Simulation summary

LDA predicts that Ti₄Pt (R3̄m) has a N(E) within ~0.2 eV of EF of 1.403 states/eV per atom.
HSE06 predicts that W₃Rh₅ (Amm2) (P = 4.5 GPa) has a N(E) within ~0.2 eV of EF of 0.573 states/eV per atom.